Task: estimate the r²SCAN result for a Ga atom (bonded to 5 O; to 4 O without the defect; 2.10 Å from the defect) at an O vacancy (charge +2; the missing O was bonded to 1 In, 1 Ga and 1 Zn; nearest metals Ga at 2.1 Å, In at 2.5 Å, Zn at 2.5 Å, In at 3.3 Å and Ga at 3.4 Å) in low-density a-InGaZnO4 (ρ = 4.75 g/cm³) (remark: not checked against measurements; a learned potential made the glass; without the cell's charged background, about 0.2 eV higher per unit of positive charge; with the core hole its sign may differ).
Answer: Ga 1s binding energy shift in the initial-state approximation, relative to the Ga mean in the pristine film 0.23 eV and initial-state Ga 1s core-level binding energy shift relative to the same atom in the defect-free structure 0.47 eV